Calculations on SrYNO (P4/mmm, No. 123) with TM yield an average volume per atom of 15.9 A^3/atom.
Calculations on Nb$_{2}$CSb MAX phase with DFT-HSE06 (remark: without LO-TO splitting) yield an ω$_{max}$(Γ) of 617 1/cm.
Calculations on RbKNaTiOF$_{5}$ (Imm2, No. 44) with DFT-PBEsol yield a static k value of 9.9.
Calculations on CsLi$_{2}$BiBr$_{6}$ (R-3, No. 148) (+1% biaxial strain in the (10-10) plane, other dimensions held) with DFT-r2SCAN yield a calculated E$_{gap}$ of 3.78 eV.
Calculations on HfMoS$_{4}$ (C2/c, No. 15) with DFT-r2SCAN yield a DOS within ~0.4 eV of E$_{F}$ of 0.431 states/eV per atom.
Calculations on SrPb$_{3}$S$_{4}$ (R-3m, No. 166) with DFT-PBEsol (remark: without LO-TO splitting) yield an ω$_{max}$(Γ) of 245 1/cm.
With LDA (VWN), we obtain for Cs2AuI (Fm-3m) a conduction-band effective mass of 0.40 m₀.
With DFT-HSE06, we obtain for AuAg (P-3m1, No. 164) (remark: doubtful: it includes the strain energy of another functional's geometry) a heat of formation of -0.02 eV/atom. In experiments on Ag0.5Au0.5 (alloy, Fm-3m), the formation enthalpy is -0.95 kcal/mol (solid solution).
With rVV10, we obtain for ZnGaN$_{2}$ (P-4m2, No. 115) (remark: doubtful: the cell and its end members may not have kept one structure) an enthalpy of mixing ΔH$_{mix}$ from the F-43m end members ZnN and GaN of 8.250 meV per atom.
With DFT-HSE06, we obtain for Nb$_{3}$Ru (Fm-3m, No. 225) (at 10 GPa) a DOS within ~0.2 eV of E$_{F}$ of 0.438 states/eV per atom and an average electron speed at the Fermi level of 6.695 10⁵ m/s.
With DFT (LDA), we obtain for AgHS (Aem2, No. 39) (-0.75% biaxial strain in the (100) plane) (remark: doubtful: it relaxed to a cell whose proportions differ from the given one's by over 8%) a ΔE vs. the undeformed cell of 0.082 meV per atom and an avg. in-plane stress (+ = tension) of -0.124 GPa.
With DFT-HSE06, we obtain for Ta$_{2}$TiIr (Fm-3m, No. 225) (remark: without LO-TO splitting) an ω$_{max}$(Γ) of 271 1/cm.
Calculations on LiIO$_{3}$ (P6$_{3}$, No. 173) with HISS yield a calculated direct gap E$_{g}$,dir of 6.035 eV.
With DFT (LDA), we obtain for MgSiP$_{2}$ (Cm, No. 8) a heat of formation of -0.34 eV/atom.
With DFT-HSE06, we obtain for ordered Cd$_{0.4}$Zn$_{0.6}$Se (I-4m2, No. 119) a calculated E$_{gap}$ of 1.90 eV.
Calculations on La$_{2}$IrPd (Amm2, No. 38) with DFT-PBEsol yield a calculated E$_{gap}$ of 0.00 eV.
With PET-OMAD-S (machine-learned potential), we obtain for LaPd$_{2}$Au (P4/mmm, No. 123) a heat of formation of -0.63 eV/atom.
With DFT-PBEsol, we obtain for Rb5BrI4 (I4/mmm) a lowest Γ-point phonon frequency excluding acoustic modes (imaginary reported as negative) of 15.00 1/cm, a one-third of the trace of the high-frequency dielectric tensor of 2.813, a direction-averaged n(0) of 1.677 and a n$_{e}$ − n$_{o}$ of -0.002.
Calculations on Hg$_{2}$PbSSe$_{2}$ (P3m1, No. 156) with DFT-HSE06 yield a calculated direct gap E$_{g}$,dir of 0.682 eV and a reciprocal of the direction-averaged inverse hole effective mass of 0.247 m₀.
Calculations on Nb$_{2}$Al (P6$_{3}$/mmc, No. 194) with DFT-r2SCAN yield a unit cell dimension a of 4.671 Å, a cell parameter along the c axis of 5.458 Å, a ρ$_{calc}$ of 6.852 g/cm3 and a mean nearest-neighbour (NN) spacing of 2.708 Å. Experiment gives Nb2Al (P42/mnm) a density of 6.87 g/cm³.
With CAM-B3LYP+SOC, we obtain for BeAgAuGeS4 (I-4) a calculated direct gap E$_{g}$,dir of 4.180 eV.
Calculations on ordered Sc$_{0.5}$In$_{0.25}$Al$_{0.25}$N (R3m, No. 160) with PET-OMAD-S (machine-learned potential) yield a lowest Γ-point phonon frequency excluding acoustic modes (imaginary reported as negative) of 111.8 1/cm.
Calculations on YAg$_{5}$As (P4/mmm, No. 123) with DFT-PBEsol yield a heat of formation of 0.01 eV/atom.
With PET-OMAD-S (machine-learned potential), we obtain for Sn$_{2}$CuIn (P4/mmm, No. 123) (remark: doubtful: it relaxed to a cell whose proportions differ from the given one's by over 8%; without LO-TO splitting) an ω$_{max}$(Γ) of 137 1/cm.